CaFeGe2O6 (space group C2/c), (001) surface, 10.4 Å film; hybrid DFT (HSE06); highest spin moment of any atom: 3.558 μB
CsCuF3 (space group P4/mbm); SevenNet-0 (machine-learned potential); average volume per atom: 17.5 Å³ per atom